1. PoO2 in Fm-3m, cubic, (001) biaxial strain, ε = +1%: HISS+SOC (remark: without LO-TO splitting) ω_max(Γ) 488 cm-1
2. BaRh2B2 in I4/mmm, tetragonal: r²SCAN electron-phonon resistivity at 300 K 25.3 μΩ cm
3. Nb2WCN2 in Amm2, orthorhombic: HSE mean density of states in a window of roughly ±0.2 eV centred on E_F 0.084 states/eV per atom, Hill-averaged shear modulus G_H 257.3 GPa, Hill-averaged Young's modulus 624.4 GPa, Hill-averaged Poisson ratio 0.213, longitudinal sound speed in the polycrystalline material 8.127 km s⁻¹, transverse wave speed c_T in a polycrystalline solid 4.906 km s⁻¹
4. Ta4CN in C2/m, monoclinic: GGA-PBEsol V/N 13.4 Å3/atom